First-principles data

crystal  space group  case  functional  nearest I–Ti separation [Å]  nearest I–Al separation [Å]  d(I–V_Al) with the vacancy at the nearest ideal Al site [Å]
tetragonal TiAl₃ (titanium trialuminide)  No. 139  I bound to the Ti vacancy, I coordination: 3 Ti + 9 Al, one Al atom shifted from Al site to Ti site  r2SCAN meta-GGA  2.80  2.83  0.10